Computed values

Formula	Symmetry	Case	Functional	Perpendicular strain ε⊥ along the (11-20) normal [%]
TiSi2TaC4	P3m1	-0.8% biaxial strain in the (11-20) plane	GGA-PBE	0.509